Simulation summary

the study of adsorption in HSE06 (starting from r²SCAN's structures) predicts that the (0001) facet of rhombohedral aluminum carbide (remark: at this coverage) has an Ead of H using HSE06 of 1.21 eV.
the study of adsorption in HSE06 (starting from r²SCAN's structures) gives the (001) facet of InAsTe₃ (space group P2₁/m) (remark: at this coverage) an Ead of H using HSE06 of 0.77 eV.
the study of adsorption in HSE06 (starting from r²SCAN's structures) gives the (110) surface of CuHg2InS4 (space group Pmn21) (remark: at this coverage) an Ead of H using HSE06 of 1.29 eV.
the study of adsorption in HSE06 (starting from r²SCAN's structures) predicts that the (100) facet of Ti₅GeSb₂ (space group I4/mcm) has an Ead of H using HSE06 of -1.25 eV, an Ead of N using HSE06 of -2.91 eV and a ΔΔE_ads(H − N) from HSE06 hybrid DFT of 1.664 eV.
the study of adsorption in HSE06 (starting from r²SCAN's structures) predicts that the (212) facet of Hf₇N₈ (space group P1̄) has an Ead of H using HSE06 of -0.407 eV.
the study of adsorption in HSE06 (starting from r²SCAN's structures) predicts that the (021) facet of BaCu₃S₃ (space group Cmcm) (slab: large) has an Ead of H using HSE06 of -0.74 eV.
the study of adsorption in HSE06 (starting from r²SCAN's structures) gives the (1-11) surface of Ni8GeSi7 (space group P-1) an Ead of H using HSE06 of -0.61 eV, an Ead of S using HSE06 of -1.453 eV and a ΔΔE_ads(H − S) from HSE06 hybrid DFT of 0.84 eV.
the study of adsorption in HSE06 (starting from r²SCAN's structures) gives the (112) surface of Tl3BiTe (space group P4/nmm) (slab: large) an Ead of H using HSE06 of 0.32 eV.
the study of adsorption in HSE06 (starting from r²SCAN's structures) gives the (100) facet of zircon-type scandium vanadate an Ead of H using HSE06 of -0.33 eV.
the study of adsorption in HSE06 (starting from r²SCAN's structures) gives the (011) facet of sodium peroxide (space group Immm) an Ead of H using HSE06 of -1.07 eV.
the study of adsorption in HSE06 (starting from r²SCAN's structures) gives the (110) facet of Ba₃CrO₆ (space group Cmc2₁) an Ead of H using HSE06 of -1.53 eV.
the study of adsorption in HSE06 (starting from r²SCAN's structures) gives the (410) facet of CaCuAs₂ (space group Pnma) an Ead of H using HSE06 of -0.09 eV.
the study of adsorption in HSE06 (starting from r²SCAN's structures) gives the (100) facet of Rb₂Au₃Ga₂ (space group P2₁/c) an Ead of H using HSE06 of -0.185 eV, a HSE06 adsorption energy of CO of -0.31 eV and a HSE06 adsorption energy difference E_ads(H) − E_ads(CO) of 0.12 eV.
the study of adsorption in HSE06 (starting from r²SCAN+rVV10's structures) predicts that the (010) facet of KSnO₂ (space group P1̄) (remark: at this coverage) has an Ead of H using HSE06 of 1.16 eV.
the study of adsorption in HSE06 (starting from r²SCAN's structures) gives the (10-14) surface of KCd4As3 (space group R-3m) (remark: at this coverage) an Ead of H using HSE06 of 0.59 eV and a HSE06 adsorption energy difference E_ads(H) − E_ads(CO) of 0.65 eV.
the study of adsorption in HSE06 (starting from r²SCAN+rVV10's structures) gives the (100) facet of AgSbTe (space group C2/m) an Ead of H using HSE06 of 0.79 eV, an Ead of Cl using HSE06 of 0.18 eV and a ΔΔE_ads(H − Cl) from HSE06 hybrid DFT of 0.61 eV.
the study of adsorption in HSE06 (starting from r²SCAN's structures) gives the (0001) surface of MgZr4C3 (space group R-3m) an Ead of H using HSE06 of -1.51 eV, an Ead of S using HSE06 of -3.99 eV and a ΔΔE_ads(H − S) from HSE06 hybrid DFT of 2.48 eV.
the study of adsorption in HSE06 (starting from r²SCAN's structures) predicts that the (100) facet of α-strontium cyanamide has an Ead of H using HSE06 of 1.46 eV.
the study of adsorption in HSE06 (starting from r²SCAN's structures) gives the (10-10) surface of AlTi2V2N3 (space group P63/mmc) an Ead of H using HSE06 of -0.67 eV, an Ead of Cl using HSE06 of -1.68 eV and a ΔΔE_ads(H − Cl) from HSE06 hybrid DFT of 1.01 eV.
the study of adsorption in HSE06 (starting from r²SCAN+rVV10's structures) predicts that the (110) facet of Ba₄Bi₂O (space group I4mm) (remark: at this coverage) has an Ead of H using HSE06 of 0.45 eV.
the study of adsorption in HSE06 (starting from r²SCAN's structures) predicts that the (0001) facet of Nb₄AlC₂ (space group P6₃/mmc) has an Ead of H using HSE06 of -1.53 eV, an Ead of Cl using HSE06 of -2.84 eV and a ΔΔE_ads(H − Cl) from HSE06 hybrid DFT of 1.31 eV.
the study of adsorption in HSE06 (starting from r²SCAN's structures) predicts that the (0001) facet of ilmenite-type CuVO₃ (space group R3̄) has an Ead of H using HSE06 of -0.83 eV.
the study of adsorption in HSE06 (starting from r²SCAN's structures) predicts that the (10-10) surface of BaSn3 (space group P63/mmc) has an Ead of H using HSE06 of 0.44 eV, a HSE06 adsorption energy of CO of -0.31 eV and a HSE06 adsorption energy difference E_ads(H) − E_ads(CO) of 0.75 eV.
the study of adsorption in HSE06 (starting from r²SCAN's structures) gives the (111) facet of cubic distrontium silicide (slab: large) (remark: at this coverage) an Ead of H using HSE06 of 0.03 eV.
the study of adsorption in HSE06 (starting from r²SCAN's structures) predicts that the (01-12) surface of HfTi2C3 (space group P-3m1) has an Ead of H using HSE06 of -0.81 eV, an Ead of N using HSE06 of -0.16 eV and a ΔΔE_ads(H − N) from HSE06 hybrid DFT of -0.65 eV.
the study of adsorption in HSE06 (starting from r²SCAN's structures) gives the (101̄1) facet of YCu₂P₂ (space group P3̄m1) an Ead of H using HSE06 of -0.49 eV.
the study of adsorption in HSE06 (starting from r²SCAN's structures) gives the (010) facet of CdZn₂O₃ (space group Cc) (remark: at this coverage) an Ead of H using HSE06 of -0.16 eV.
the study of adsorption in HSE06 (starting from r²SCAN's structures) gives the (131) facet of MgAu₂ (space group Cmcm) an Ead of H using HSE06 of 0.035 eV, a HSE06 adsorption energy of CO of -0.17 eV and a HSE06 adsorption energy difference E_ads(H) − E_ads(CO) of 0.20 eV.
the study of adsorption in HSE06 (starting from r²SCAN's structures) gives the (10-10) surface of Zr5GeSb3 (space group P63/mcm) an Ead of H using HSE06 of -1.10 eV, a HSE06 adsorption energy of OH of -1.983 eV and a HSE06 adsorption energy difference E_ads(H) − E_ads(OH) of 0.88 eV.
the study of adsorption in HSE06 (starting from r²SCAN's structures) gives the (100) facet of Ti₃AlC₄ (space group Pm3̄m) (remark: on one of two sides that nearly tie) an Ead of H using HSE06 of -1.46 eV and a ΔΔE_ads(H − S) from HSE06 hybrid DFT of 0.25 eV.
the study of adsorption in HSE06 (starting from r²SCAN's structures) gives the (0001) facet of Ti₃VGa₂N₂ (space group P3m1) an Ead of H using HSE06 of -1.44 eV.
the study of adsorption in HSE06 (starting from r²SCAN's structures) predicts that the (101̄0) facet of SrIn₂As₂ (space group P6₃/mmc) has an Ead of H using HSE06 of -0.09 eV.